At the HSE06 level, interstitial N in wurtzite GaN (P63mc) (charge +2, spin 1/2, about C1 symmetry, nucleus: Ga with 4 N at 1.87 to 2.12 Å, 2.12 Å from the atom with the most spin) (remark: the isotropic part lacks core polarization) shows a ⁶⁹Ga principal hyperfine coupling constant (smallest in magnitude) of -3.95 MHz, an intermediate-magnitude principal value of the ⁶⁹Ga hyperfine tensor of -9.87 MHz and a ⁶⁹Ga principal hyperfine coupling constant (largest in magnitude) of -10.2 MHz.